DFT results

ferroelectric orthorhombic HfO2, substitutional silicon impurity at the hafnium site complexed with a substitutional titanium impurity at the hafnium site, charge +1, spin 1/2, about C1 symmetry, nucleus: Hf with 7 O at 2.00 to 2.47 Å, 2.47 Å from the atom with the most spin; DD-PBE0 on HSE06 geometries (remark: a lower, rearranged state exists; the electron may be partly the host's own; the isotropic part lacks core polarization); Hf-177 isotropic HFCC: -4.89 MHz; ¹⁷⁷Hf dipolar HFC A_dip (A∥ = A_iso + 2A_dip): -0.10 MHz